bare ruthenium(0001), HfCl4 adsorbed on a full inhibitor layer of p-toluidine (bound by toluidine → C7H8N* + ½ H2; 1.9 per nm²), 1.57 nm² surface unit cell
functional: transition-state theory on optB88-vdW//r2SCAN+rVV10
remark: not checked against measurements; with estimated vibrations
Arrhenius Ea for molecular desorption at 250 °C: 1.01 eV
log10 k_des (k_des in s⁻¹) for desorption of the intact molecule at 150 °C: 5.5
log10 k_des (k_des in s⁻¹) for desorption of the intact molecule at 250 °C: 7.8
log10 k_des (k_des in s⁻¹) for desorption of the intact molecule at 350 °C: 9.4

bare tungsten(110), bis(ethylcyclopentadienyl)ruthenium adsorbed on a full inhibitor layer of aniline (bound by aniline → C6H6N* + ½ H2; 2.7 per nm²), 1.48 nm² surface unit cell
functional: transition-state theory on r2SCAN+rVV10
remark: not checked against measurements; with estimated vibrations
Arrhenius Ea for molecular desorption at 250 °C: 0.91 eV
base-10 logarithm of the Arrhenius A factor for non-dissociative desorption in s⁻¹ at 250 °C: 18.2
log10 k_des (k_des in s⁻¹) for desorption of the intact molecule at 150 °C: 7.3
log10 k_des (k_des in s⁻¹) for desorption of the intact molecule at 250 °C: 9.4
log10 k_des (k_des in s⁻¹) for desorption of the intact molecule at 350 °C: 10.8

amorphous HfO2 with 6.7 OH per nm², H2O adsorbed on a full inhibitor layer of isopropanol (bound by iPrOH + OH* → C3H7O* + H2O; 5.0 per nm²), 1.19 nm² cell
functional: transition-state theory on optB88-vdW//r2SCAN+rVV10
remark: r2SCAN+rVV10 missed its lab check on layers' densities and losses; one patch of a glass that a learned potential made
Arrhenius Ea for molecular desorption at 250 °C: 0.73 eV
log10 k_des (k_des in s⁻¹) for desorption of the intact molecule at 150 °C: 7.9
log10 k_des (k_des in s⁻¹) for desorption of the intact molecule at 250 °C: 9.6
log10 k_des (k_des in s⁻¹) for desorption of the intact molecule at 350 °C: 10.7
log10 k_des (k_des in s⁻¹) for desorption of the intact molecule at 450 °C: 11.5

bare cubic-phase TaN(100) with a distortion, H2O adsorbed on a full inhibitor layer of butylphosphonic acid (bound by BuPO3H2 → PC4H10O3* + ½ H2; 5.2 per nm²), 1.54 nm² surface unit cell
functional: transition-state theory on optB88-vdW//r2SCAN+rVV10
remark: r2SCAN+rVV10 missed its lab check on layers' densities and losses; the ideal slab's distortion is peculiar to this cell; the reference surface relaxed to a lower form
Arrhenius Ea for molecular desorption at 250 °C: 0.03 eV
log10 k_des (k_des in s⁻¹) for desorption of the intact molecule at 150 °C: 12.5
log10 k_des (k_des in s⁻¹) for desorption of the intact molecule at 250 °C: 12.6
log10 k_des (k_des in s⁻¹) for desorption of the intact molecule at 350 °C: 12.7
log10 k_des (k_des in s⁻¹) for desorption of the intact molecule at 450 °C: 12.7

a-SiO2 with 4.1 F/nm², bis(cyclopentadienyl)ruthenium adsorbed, 1.45 nm² surface unit cell
functional: transition-state theory on r2SCAN+rVV10
remark: not checked against measurements; one patch of a glass that a learned potential made; the slab has a lower form
Arrhenius Ea for molecular desorption at 250 °C: 0.51 eV
base-10 logarithm of the Arrhenius A factor for non-dissociative desorption in s⁻¹ at 250 °C: 16.1
log10 k_des (k_des in s⁻¹) for desorption of the intact molecule at 150 °C: 10.1
log10 k_des (k_des in s⁻¹) for desorption of the intact molecule at 250 °C: 11.2
log10 k_des (k_des in s⁻¹) for desorption of the intact molecule at 350 °C: 12.0
log10 k_des (k_des in s⁻¹) for desorption of the intact molecule at 450 °C: 12.5

β-Si3N4(0001) with 6.0 Cl and 6.0 NH per nm², bis(ethylcyclopentadienyl)ruthenium adsorbed, 1.50 nm² cell
functional: transition-state theory on r2SCAN+rVV10
remark: not checked against measurements
Arrhenius Ea for molecular desorption at 250 °C: 0.45 eV
base-10 logarithm of the Arrhenius A factor for non-dissociative desorption in s⁻¹ at 250 °C: 17.1
log10 k_des (k_des in s⁻¹) for desorption of the intact molecule at 150 °C: 11.7
log10 k_des (k_des in s⁻¹) for desorption of the intact molecule at 250 °C: 12.7

bare molybdenum(110), MoF6 adsorbed on a full inhibitor layer of butylphosphonic acid (bound by BuPO3H2 → PC4H10O3* + ½ H2; 5.9 per nm²), less one molecule per cell,, 1.54 nm² surface unit cell
functional: transition-state theory on optB88-vdW//r2SCAN+rVV10
remark: not checked against measurements; each molecule is taken to wait as the bound ion; the adsorbed precursor is ionized, so this holds only at about one per cell; the reference layer relaxed to a lower form; with estimated vibrations
Arrhenius Ea for molecular desorption at 400 °C: 1.85 eV
log10 k_des (k_des in s⁻¹) for desorption of the intact molecule at 250 °C: -2.5
log10 k_des (k_des in s⁻¹) for desorption of the intact molecule at 400 °C: 1.5
log10 k_des (k_des in s⁻¹) for desorption of the intact molecule at 550 °C: 4.0

amorphous Al2O3 with 7.2 OH per nm², WOCl4 adsorbed on a full inhibitor layer of (dimethylamino)trimethylsilane (bound by SiMe3(NMe2) + H* → SiC3H9* + C2H7N; 2.7 per nm²), less one molecule per cell,, 1.11 nm² cell
functional: transition-state theory on rev-vdW-DF2//r2SCAN+rVV10
remark: not checked against measurements; one patch of a glass that a learned potential made; the adsorbed precursor has a lower state, perhaps behind a barrier; the slab has a lower form; with estimated vibrations
Arrhenius Ea for molecular desorption at 400 °C: 1.11 eV
log10 k_des (k_des in s⁻¹) for desorption of the intact molecule at 250 °C: 7.0
log10 k_des (k_des in s⁻¹) for desorption of the intact molecule at 400 °C: 9.4
log10 k_des (k_des in s⁻¹) for desorption of the intact molecule at 550 °C: 10.9

Si(100)-(2×1), with one H on each dimer atom, carrying the product of RuO4 → RuO3* + O* (with further changes of bonds, opening one of the surface's Si-Si bonds, with one of its O inserted into a bond of the surface), H2 adsorbed, 1.18 nm² surface unit cell
functional: transition-state theory on HSE06-D3(BJ)//r2SCAN+rVV10
remark: not checked against measurements; the precursor's own reaction is doubtful; the reference surface relaxed to a lower form
Arrhenius Ea for molecular desorption at 250 °C: 0.00 eV
log10 k_des (k_des in s⁻¹) for desorption of the intact molecule at 150 °C: 12.5
log10 k_des (k_des in s⁻¹) for desorption of the intact molecule at 250 °C: 12.5
log10 k_des (k_des in s⁻¹) for desorption of the intact molecule at 350 °C: 12.5
log10 k_des (k_des in s⁻¹) for desorption of the intact molecule at 450 °C: 12.5

disordered RuO2 layer on Ru(0001), with 3.8 OH per nm² (a model of ruthenium's native oxide), carrying the product of O-H* + Mo(NMe2)4 → O-Mo(NMe2)3* + HNMe2, H2 adsorbed, 1.57 nm² surface unit cell
functional: transition-state theory on optB88-vdW//r2SCAN+rVV10
remark: not checked against measurements; its electronic state is in doubt; one patch of a glass that a learned potential made; the precursor's own reaction is doubtful
Arrhenius Ea for molecular desorption at 250 °C: 0.14 eV
log10 k_des (k_des in s⁻¹) for desorption of the intact molecule at 150 °C: 10.8
log10 k_des (k_des in s⁻¹) for desorption of the intact molecule at 250 °C: 11.1
log10 k_des (k_des in s⁻¹) for desorption of the intact molecule at 350 °C: 11.4
log10 k_des (k_des in s⁻¹) for desorption of the intact molecule at 450 °C: 11.5

amorphous MoO3 slab with a surface OH density of 4.1 per nm², modeling the native oxide on molybdenum, bis(ethylcyclopentadienyl)ruthenium adsorbed on a full inhibitor layer of 3-hexyne (bound by hexyne + H* → C6H11*; 2.7 per nm²), 1.46 nm² surface unit cell
functional: transition-state theory on optB88-vdW//r2SCAN+rVV10
remark: not checked against measurements; one patch of a glass that a learned potential made; with estimated vibrations
Arrhenius Ea for molecular desorption at 250 °C: 0.82 eV
log10 k_des (k_des in s⁻¹) for desorption of the intact molecule at 150 °C: 8.5
log10 k_des (k_des in s⁻¹) for desorption of the intact molecule at 250 °C: 10.4
log10 k_des (k_des in s⁻¹) for desorption of the intact molecule at 350 °C: 11.6

bare copper(111), H2O adsorbed on a full inhibitor layer of diethyl sulfide (bound by Et2S → C4H9S* + ½ H2; 2.7 per nm²), 1.48 nm² surface unit cell
functional: transition-state theory on optB88-vdW//r2SCAN+rVV10
remark: r2SCAN+rVV10 missed its lab check on layers' densities and losses
Arrhenius Ea for molecular desorption at 250 °C: 0.30 eV
log10 k_des (k_des in s⁻¹) for desorption of the intact molecule at 150 °C: 11.6
log10 k_des (k_des in s⁻¹) for desorption of the intact molecule at 250 °C: 12.3
log10 k_des (k_des in s⁻¹) for desorption of the intact molecule at 350 °C: 12.7
log10 k_des (k_des in s⁻¹) for desorption of the intact molecule at 450 °C: 13.0

pristine (100) surface of TiN, tris(cyclopentadienyl)lanthanum adsorbed on a full inhibitor layer of aniline (bound by aniline → C6H6N* + ½ H2; 4.5 per nm²), less one molecule per cell,, 1.78 nm² surface unit cell
functional: transition-state theory on optB88-vdW//r2SCAN+rVV10
remark: not checked against measurements; with estimated vibrations
Arrhenius Ea for molecular desorption at 250 °C: 1.10 eV
log10 k_des (k_des in s⁻¹) for desorption of the intact molecule at 150 °C: 4.4
log10 k_des (k_des in s⁻¹) for desorption of the intact molecule at 250 °C: 7.0
log10 k_des (k_des in s⁻¹) for desorption of the intact molecule at 350 °C: 8.6